WTa2Ge3Si3 (0 0 1) [C2, monoclinic], 19.8 Å film by HSE06 → workfunction 4.24 eV